| crystal | symmetry | system | method | remark | result |
|---|---|---|---|---|---|
| HfSiO4 | I41/amd | Sn on Hf's site, in its lowest form at each charge | HSEsol | not checked against measurements | relaxation volume for q = +1, E$_F$ at the VBM -0.3 Å³; ΔV$_{rel}$ (q = +1, E$_F$ = E$_C$) 3.3 Å³ |
| monoclinic ZrO$_2$ | P2$_1$/c, monoclinic | fluorine–germanium defect pair ($\mathrm{F_{i}}$–$\mathrm{Ge_{Zr}}$), lowest-energy configuration for each charge state | DFT-r2SCAN | not checked against measurements | relaxation volume for q = -3, E$_F$ at the VBM 18.2 Å³; ΔV$_{rel}$ (q = -3, E$_F$ = E$_C$) 17.8 Å³; biaxial strain coefficient of the formation energy ((001) plane, tensile strain positive) in charge state -3, Fermi energy at the valence-band maximum -153 meV/%; dE_f/dε (uniaxial stress ∥ [100], tensile ε > 0, q = -3, E$_F$ = E$_{VBM}$) -174 meV/% |
| HfZrO4 | Pc | C on O's site next to Si on Hf's site, an ordered alloy, in its lowest form at each charge | DD-r2SCAN | not checked against measurements | relaxation volume for q = -2, E$_F$ at the VBM 9.2 Å³; ΔV$_{rel}$ (q = -2, E$_F$ = E$_C$) 4.9 Å³; biaxial strain coefficient of the formation energy ((001) plane, tensile strain positive) in charge state -2, Fermi energy at the valence-band maximum -198 meV/%; dE_f/dε (uniaxial stress ∥ [100], tensile ε > 0, q = -2, E$_F$ = E$_{VBM}$) -23 meV/% |
| Cu | Fm-3m, cubic | interstitial nitrogen, most favorable position, N 6-fold coordinated by Cu | DFT-r2SCAN | rough, from a coarse k-mesh | Ω$_{rel}$ 9.6 Å³ |
| AlRu | Pm-3m, cubic | iridium atom occupying a ruthenium lattice site | DFT-r2SCAN | - | relaxation volume V$_{rel}$ calculated with a supercell of 216 lattice sites 0.1 Å³; minimum interatomic distance between the defect atom and Al 2.59 angstrom; QTAIM charge of the Ir defect atom -2.67 e |
| Mo | Im-3m, cubic | off-center F on the Mo site | DFT-r2SCAN | - | relaxation volume V$_{rel}$ calculated with a supercell of 216 lattice sites -1.5 Å³; minimum interatomic distance between the defect atom and Mo 2.16 angstrom; Δr(F), displacement of the defect atom from the site centre 1.08 angstrom; QTAIM charge of the F defect atom -0.79 e |
| NiAl | Pm-3m | off-center O on Ni's site | DFT-r2SCAN | - | relaxation volume V$_{rel}$ calculated with a supercell of 216 lattice sites 1.3 Å³; minimum interatomic distance between the defect atom and Ni 1.97 angstrom; Δr(O), displacement of the defect atom from the site centre 1.19 angstrom; QTAIM charge of the O defect atom -1.77 e |
| A-type La$_2$O$_3$ | - | vanadium atom occupying a lanthanum lattice site, lowest-energy configuration for each charge state | DFT-HSE06 | not checked against measurements | Ω$_{rel}$ at q = 0 -3.2 Å³ |
| α-Ti | P63/mmc | Be on Ti's site | DFT-PBEsol | this method missed its lab check | Ω$_{rel}$ -8.1 Å³; formation energy sensitivity to equibiaxial tensile strain in the (001) plane, ∂E$_{form}$/∂ε 64 meV/%; strain coefficient of the formation energy for uniaxial stress along [100], tension positive 18 meV/% |
| wurtzite GaN | - | fluorine–aluminum defect pair ($\mathrm{F_{i}}$–$\mathrm{Al_{Ga}}$), lowest-energy configuration for each charge state | DFT-r2SCAN | not checked against measurements | relaxation volume for q = +1, E$_F$ at the VBM 9.6 Å³; ΔV$_{rel}$ (q = +1, E$_F$ = E$_C$) 15.3 Å³; biaxial strain coefficient of the formation energy ((001) plane, tensile strain positive) in charge state +1, Fermi energy at the valence-band maximum -83 meV/%; rate of change of the formation energy with uniaxial-stress tensile strain along [100], q = +1, Fermi energy at the valence band edge, lowest value over orientations -34 meV/%; maximum strain derivative of the defect formation energy over orientations, uniaxial tension along [100], charge state +1, Fermi level at the VBM -16 meV/% |
| TiSi | Pnma | H trapped at a vacancy of Si, H next to 3 Ti | DFT-r2SCAN | rough, from a coarse k-mesh | Ω$_{rel}$ -3.4 Å³ |
| CoSi | P2$_1$3, cubic | sulfur atom occupying a silicon lattice site | DFT-r2SCAN | - | relaxation volume V$_{rel}$ calculated with a supercell of 216 lattice sites 1.0 Å³; minimum interatomic distance between the defect atom and Co 2.23 angstrom; QTAIM charge of the S defect atom -0.69 e |
| WC-type TaN | - | sulfur atom occupying a nitrogen lattice site | DFT-r2SCAN | a doubtful electronic state; not checked against measurements | Ω$_{rel}$ 9.0 Å³; formation energy sensitivity to equibiaxial tensile strain in the (001) plane, ∂E$_{form}$/∂ε -314 meV/%; strain coefficient of the formation energy for uniaxial stress along [100], tension positive -111 meV/% |
| corundum (Al$_2$O$_3$) | - | fluorine–carbon defect pair ($\mathrm{F_{O}}$–$\mathrm{C_{Al}}$), lowest-energy configuration for each charge state | DFT-r2SCAN | not checked against measurements | relaxation volume for q = +2, E$_F$ at the VBM 3.2 Å³; ΔV$_{rel}$ (q = +2, E$_F$ = E$_C$) 19.1 Å³; biaxial strain coefficient of the formation energy ((001) plane, tensile strain positive) in charge state +2, Fermi energy at the valence-band maximum 200 meV/%; rate of change of the formation energy with uniaxial-stress tensile strain along [100], q = +2, Fermi energy at the valence band edge, lowest value over orientations 63 meV/%; maximum strain derivative of the defect formation energy over orientations, uniaxial tension along [100], charge state +2, Fermi level at the VBM 86 meV/% |
| wurtzite ZnO | P6$_3$mc, hexagonal | antimony atom occupying a zinc lattice site, lowest-energy configuration for each charge state | DFT-HSE06 | not checked against measurements | relaxation volume for q = +1, E$_F$ at the VBM 11.6 Å³; ΔV$_{rel}$ (q = +1, E$_F$ = E$_C$) 14.2 Å³; biaxial strain coefficient of the formation energy ((001) plane, tensile strain positive) in charge state +1, Fermi energy at the valence-band maximum -101 meV/%; rate of change of the formation energy with uniaxial-stress tensile strain along [100], q = +1, Fermi energy at the valence band edge, lowest value over orientations -58 meV/%; maximum strain derivative of the defect formation energy over orientations, uniaxial tension along [100], charge state +1, Fermi level at the VBM -13 meV/% |
| Al$_3$Ni$_5$ | Cmmm, orthorhombic | aluminum interstitial, with one Ni atom displaced from its lattice site, a < b | DFT-r2SCAN | may depend on the cell's size | relaxation volume V$_{rel}$ calculated with a supercell of 192 lattice sites 23.4 Å³; minimum interatomic distance between the defect atom and Ni 2.49 angstrom |
| Nb | Im-3m, cubic | substitutional iron | DFT-r2SCAN | it's magnetic in only some functionals | relaxation volume V$_{rel}$ calculated with a supercell of 216 lattice sites -7.1 Å³; minimum interatomic distance between the defect atom and Nb 2.80 angstrom; QTAIM charge of the Fe defect atom -0.72 e; m$_{loc}$(Fe defect), sign relative to the total moment of the cell 2.19 Bohr magnetons |
| zinc-blende SiGe | F-43m | B on Ge's site next to interstitial H, an ordered alloy, in its lowest form at each charge | DFT-r2SCAN | not checked against measurements | Ω$_{rel}$ at q = 0 -9.8 Å³; biaxial strain coefficient of the formation energy, (001) plane, tensile strain positive, charge state q = 0 67 meV/%; minimum ∂E$_{form}$/∂ε over orientations, uniaxial tension along [110] with lateral relaxation, charge state 0 11 meV/%; strain derivative of the defect formation energy for uniaxial stress along [110] (tensile strain positive), charge state 0, maximum over defect orientations 54 meV/% |
| diamond-cubic Ge | Fd-3m, cubic | substitutional copper, lowest-energy configuration for each charge state | DFT-r2SCAN | the spin is unsure | relaxation volume for q = -1, E$_F$ at the VBM -4.5 Å³; ΔV$_{rel}$ (q = -1, E$_F$ = E$_C$) -11.9 Å³; lower bound over defect orientations of the formation energy change per unit tensile biaxial strain in the (001) plane, charge -1, Fermi level at VBM -91 meV/%; biaxial strain coefficient of the defect formation energy ((001) plane, tensile positive), highest value over all orientations, charge state -1, Fermi energy at the valence-band edge 85 meV/%; rate of change of the formation energy with uniaxial-stress tensile strain along [110], q = -1, Fermi energy at the valence band edge, lowest value over orientations -45 meV/%; maximum strain derivative of the defect formation energy over orientations, uniaxial tension along [110], charge state -1, Fermi level at the VBM 42 meV/% |
| beta-Si3N4 | P63/m | P on N's site, in its lowest form at each charge | DD-r2SCAN | not checked against measurements | Ω$_{rel}$ at q = 0 11.1 Å³; biaxial strain coefficient of the formation energy, (001) plane, tensile strain positive, charge state q = 0 -263 meV/%; minimum ∂E$_{form}$/∂ε over orientations, uniaxial tension along [100] with lateral relaxation, charge state 0 -204 meV/%; strain derivative of the defect formation energy for uniaxial stress along [100] (tensile strain positive), charge state 0, maximum over defect orientations 77 meV/% |
| wurtzite AlN | - | vacancy–silicon defect pair ($\mathrm{v_{Al}}$–$\mathrm{Si_{Al}}$), ground-state configuration along the migration path | DFT-HSE06 | a rival form or path lies close; not checked against measurements | relaxation volume for q = -2, E$_F$ at the VBM 2.1 Å³; ΔV$_{rel}$ (q = -2, E$_F$ = E$_C$) -11.9 Å³ |
| diamond cubic Si | Fd-3m | interstitial Ti, in its lowest form at each charge | DFT-r2SCAN | - | relaxation volume for q = +1, E$_F$ at the VBM 8.7 Å³; ΔV$_{rel}$ (q = +1, E$_F$ = E$_C$) 5.9 Å³; biaxial strain coefficient of the formation energy ((001) plane, tensile strain positive) in charge state +1, Fermi energy at the valence-band maximum -67 meV/%; dE_f/dε (uniaxial stress ∥ [110], tensile ε > 0, q = +1, E$_F$ = E$_{VBM}$) -31 meV/% |
| bixbyite In2O3 | Ia-3 | Mo on In's site, in its lowest form at each charge | DFT-HSE06 | an unsure charge correction; not checked against measurements | relaxation volume for q = +3, E$_F$ at the VBM 1.3 Å³; ΔV$_{rel}$ (q = +3, E$_F$ = E$_C$) 19.1 Å³ |
| VSi2 | P6222 | Cu on V's site | DFT-r2SCAN | - | relaxation volume V$_{rel}$ calculated with a supercell of 243 lattice sites 1.3 Å³; minimum interatomic distance between the defect atom and Si 2.52 angstrom; QTAIM charge of the Cu defect atom 0.00 e |
| rock-salt ZrN | Fm-3m | Sn on Zr's site | DFT-PBEsol | not checked against measurements | Ω$_{rel}$ 3.1 Å³; formation energy sensitivity to equibiaxial tensile strain in the (001) plane, ∂E$_{form}$/∂ε -83 meV/%; strain coefficient of the formation energy for uniaxial stress along [100], tension positive -35 meV/% |
| Ta | Im-3m, cubic | substitutional indium | DFT-r2SCAN | - | relaxation volume V$_{rel}$ calculated with a supercell of 216 lattice sites 3.0 Å³; minimum interatomic distance between the defect atom and Ta 2.95 angstrom; QTAIM charge of the In defect atom -0.65 e |
| rutile SnO$_2$ | - | interstitial chlorine, ground-state configuration along the migration path | DFT-r2SCAN | a rival form or path lies close; not checked against measurements | relaxation volume for q = +1, E$_F$ at the VBM 17.1 Å³; ΔV$_{rel}$ (q = +1, E$_F$ = E$_C$) 25.7 Å³ |
| rock-salt TiN | Fm-3m | Si on N's site | DFT-r2SCAN | not checked against measurements | Ω$_{rel}$ 12.4 Å³; formation energy sensitivity to equibiaxial tensile strain in the (001) plane, ∂E$_{form}$/∂ε -359 meV/%; strain coefficient of the formation energy for uniaxial stress along [100], tension positive -147 meV/% |
| hcp Ru | P6$_3$/mmc, hexagonal | vacancy–nickel defect pair ($\mathrm{v_{Ru}}$–$\mathrm{Ni_{Ru}}$), ground-state configuration along the migration path | RPBE | a rival form or path lies close; the same calculation in PBEsol missed its lab check | Ω$_{rel}$ -6.0 Å³ |
| C11b MoSi$_2$ | - | tin atom occupying a molybdenum lattice site | DFT-PBEsol | not checked against measurements | Ω$_{rel}$ 12.4 Å³; formation energy sensitivity to equibiaxial tensile strain in the (001) plane, ∂E$_{form}$/∂ε -364 meV/%; strain coefficient of the formation energy for uniaxial stress along [100], tension positive -135 meV/% |
| fcc Ag | - | substitutional cobalt | DFT-r2SCAN | the same calculation in PBEsol missed its lab check | Ω$_{rel}$ -4.4 Å³; formation energy sensitivity to equibiaxial tensile strain in the (111) plane, ∂E$_{form}$/∂ε 31 meV/%; strain coefficient of the formation energy for uniaxial stress along [100], tension positive 4 meV/% |
| α-quartz SiO$_2$ | P3$_2$21, trigonal | copper atom occupying a silicon lattice site, lowest-energy configuration for each charge state | DFT-r2SCAN | not checked against measurements | Ω$_{rel}$ at q = 0 2.7 Å³ |